Within HSE06, tetragonal Ta2Pd9Zn [P4/mmm, #123] is found to have a density of states within about 0.4 eV of the Fermi level of 0.308 states/eV per atom.
Hf2Pt3Se5Te5 [Cm] was studied in rVV10 (remark: doubtful: it relaxed to a cell whose proportions differ from the given one's by over 8%), where its density of states within about 0.4 eV of the Fermi level equals 0.341 states/eV per atom.
Within optB86b-vdW, substitutional Pb on the Cr site (PbCr) (4-fold site) in cubic Cr23C6 [Fm-3m, #225] (1-in-23 replacement) is found to have a density of states within about 0.4 eV of the Fermi level of 0.933 states/eV per atom.
Within rMS-RPBEl, a neutral missing Sn atom (VSn) (10-fold site) in hexagonal Ni2Sn3 [P63/mmc, #194] (30 atoms per supercell) is found to have a density of states within about 0.4 eV of the Fermi level of 0.430 states/eV per atom.
Within MS-PBEl, triclinic Hf2Nb16C15 [P1, #1] (distant dopant pair) is found to have a density of states within about 0.4 eV of the Fermi level of 0.303 states/eV per atom.
Substitutional vanadium on the Au site in A15 Ta3Au (with 12.5% vanadium) was studied in r²SCAN, where its density of states within about 0.4 eV of the Fermi level equals 0.967 states/eV per atom.
Within HSE12s, Ga substituting for Al (site 3 of 4) in Ti5Mo3Al4N4 [P3m1] (25% Ga) is found to have a density of states within about 0.4 eV of the Fermi level of 0.419 states/eV per atom.
Within SG4, monoclinic Ni2CuTe6 [C2/m, #12] is found to have a density of states within about 0.4 eV of the Fermi level of 0.574 states/eV per atom.
Within HSE06, a neutral missing La atom (VLa) (next to 2 Pd and 1 Pt) in tetragonal La8PtPd5 [I-4, #82] (28 atoms per supercell) is found to have a density of states within about 0.4 eV of the Fermi level of 0.731 states/eV per atom.
A neutral missing Sr atom (VSr) in trigonal SrLaAg2Ge2 [P-3m1, #164] (24 atoms per supercell) was studied in r2SCAN+SOC, where its density of states within about 0.4 eV of the Fermi level equals 0.685 states/eV per atom.
Within HSE06, substitutional Pd on the Ru site (PdRu) in pyrite-type RuO2 (1-in-8 replacement) is found to have a density of states within about 0.4 eV of the Fermi level of 0.248 states/eV per atom.
Within TASK, substitutional Hf on the Zr site (HfZr) in tetragonal ZrTiPd [P4/nmm, #129] (1-in-8 replacement) is found to have a density of states within about 0.4 eV of the Fermi level of 0.672 states/eV per atom.
Zr6NO [P-31c] was studied in r²SCAN, where its density of states within about 0.4 eV of the Fermi level equals 0.622 states/eV per atom.
Substitutional Zn on the Ga site (ZnGa) in tetragonal ZrNbGa [I4/mmm, #139] (1-in-10 replacement) was studied in r2SCAN+SOC, where its density of states within about 0.4 eV of the Fermi level equals 0.769 states/eV per atom.
A neutral Bi antisite on the Ag site (BiAg) in monoclinic Pd5Ag2Bi [C2/m, #12] (32 atoms per supercell) was studied in r²SCAN, where its density of states within about 0.4 eV of the Fermi level equals 0.407 states/eV per atom.
A neutral C interstitial (C_i) in orthorhombic Zr3B4 [Immm, #71] (35 atoms per supercell) was studied in PBEsol, where its density of states within about 0.4 eV of the Fermi level equals 0.343 states/eV per atom.
rhombohedral CaIr2RhAl4 [R-3m, #166] was studied in PBEsol, where its density of states within about 0.4 eV of the Fermi level equals 0.293 states/eV per atom.
monoclinic BaSrPbGe [C2, #5] was studied in r2SCAN+rVV10+SOC, where its density of states within about 0.4 eV of the Fermi level equals 0.375 states/eV per atom.
Within HSE06, substitutional Nb on the Ti site (NbTi) in monoclinic Zr2TiGa2 [C2/m, #12] (1-in-7 replacement) is found to have a density of states within about 0.4 eV of the Fermi level of 0.649 states/eV per atom.
Substitutional K on the Sr site (KSr) in cubic SrAu4In [F-43m, #216] (with 25% potassium) was studied in LDA, where its density of states within about 0.4 eV of the Fermi level equals 0.496 states/eV per atom.
Sr substituting for Ca in Ca2CuO3 [Immm] (1 in 10) was studied in HSE06, where its density of states within about 0.4 eV of the Fermi level equals 0.097 states/eV per atom.
A neutral missing Pt atom (VPt) in tetragonal YPt2Cu2 [I4/mmm, #139] (25 atoms per supercell) was studied in HSE06, where its density of states within about 0.4 eV of the Fermi level equals 0.237 states/eV per atom.
P substituting for Se (next to 1 Bi and 3 In) in In2BiSe4 [Imma] (1 in 16) was studied in r2SCAN+SOC, where its density of states within about 0.4 eV of the Fermi level equals 0.255 states/eV per atom.
Cd substituting for Cu in AgCuO2 [P63/mmc] (1 in 8) was studied in HISS, where its density of states within about 0.4 eV of the Fermi level equals 0.056 states/eV per atom, its spin polarisation near the Fermi level equals -81.72 %, its net spin moment of the cell equals 15 μB and its largest spin moment on one atom equals 1.114 μB.